A neutral nitrogen vacancy in wurtzite GaN (nitrogen-rich, 36 atoms/cell) was studied in DFT (PBE), where its formation energy E_f equals 3.59 eV.

Within r2SCAN meta-GGA, a neutral nitrogen vacancy (site 1 of 5) in ordered Sc0.2In0.6Al0.2N (R3m) (30-atom supercell, referenced to the pure elements) is found to have a formation energy E_f of 4.71 eV.

Within r2SCAN meta-GGA, a neutral ruthenium vacancy in RuCuAl4 (R-3m) (24-atom supercell, referenced to the pure elements) (remark: doubtful: it includes the strain energy of another functional's geometry) is found to have a formation energy E_f of 1.88 eV.

A neutral scandium antisite on the tantalum site (site 2 of 2) in LuScTa2O8 (P2) (24-atom supercell, referenced to the pure elements) was studied in MACE-MPA-0 (machine-learned potential), where its formation energy E_f equals 3.62 eV.

The neutral oxygen interstitial in ordered Ga0.5Al0.5N (P3m1) (48-atom supercell, referenced to the pure elements) was studied in DFT (PBEsol) (remark: doubtful: it includes the strain energy of another functional's geometry), where its formation energy E_f equals 1.18 eV.

A neutral chlorine vacancy in BaHfCCl (R3m) (28-atom supercell, referenced to the pure elements) was studied in DFT (PBEsol) (remark: doubtful: it includes the strain energy of another functional's geometry), where its formation energy E_f equals 4.13 eV.

Within DFT-LDA, a neutral lead antisite on the aluminum site in AlPb2VO6 (Amm2) (40-atom supercell, referenced to the pure elements) is found to have a formation energy E_f of 7.61 eV.

Within DFT (PBEsol), a neutral Re-on-Ti antisite in Ti2ReB2 (P4/mbm) (30-atom cell, from the pure elements) is found to have a formation energy E_f of 0.78 eV.

A neutral ruthenium vacancy (site 1 of 2) in ordered W0.5Mo0.5Ru3 (P-6m2) (24-atom supercell, referenced to the pure elements) was studied in RPBE (remark: doubtful: it includes the strain energy of another functional's geometry), where its formation energy E_f equals 2.60 eV.

Within DFT (PBE), the neutral aluminum self-interstitial in ordered AlP0.5As0.5 (R3m) (28-atom supercell, referenced to the pure elements) is found to have a formation energy E_f of 3.44 eV.

A neutral O interstitial in W2B (I4/mcm) (under -2% of biaxial strain in the (001) plane, 24-atom cell, W-rich) was studied in DFT (PBE), where its formation energy E_f equals 1.66 eV.

A neutral cadmium vacancy in ordered Cd0.5Hg0.5S0.5Se0.5 (R3m) (28-atom supercell, referenced to the pure elements) was studied in revPBE+D3(BJ) (remark: doubtful: it includes the strain energy of another functional's geometry), where its formation energy E_f equals 3.25 eV.

Within PBE+D3(BJ), a neutral selenium vacancy in ordered WS1.5Se0.5 (P3m1) (24-atom supercell, referenced to the pure elements) is found to have a formation energy E_f of 2.78 eV.

A neutral indium vacancy in tetragonal AgInSe2 (32-atom supercell, referenced to the pure elements) was studied in PBE+D3(BJ) (remark: doubtful: it includes the strain energy of another functional's geometry), where its formation energy E_f equals 3.38 eV.

Within r2SCAN meta-GGA, a neutral aluminum vacancy (next to 7 Al and 5 Ni) in Ni3Al5 (C2/m) (aluminum-rich, 32 atoms/cell) (remark: doubtful: it includes the strain energy of another functional's geometry) is found to have a formation energy E_f of 1.44 eV.

Within DFT (PBEsol), the neutral oxygen interstitial in Ti2AlN MAX phase (32-atom supercell, referenced to the pure elements) is found to have a formation energy E_f of -3.58 eV.